hafnium titanium nitride HfTi11N16 [Pm, #6] | HISS+SOC (remark: doubtful: it includes the strain energy of another functional's geometry) | formation energy referenced to the Pnma phases of Hf3N4 and Ti3N4 7.585 meV/atom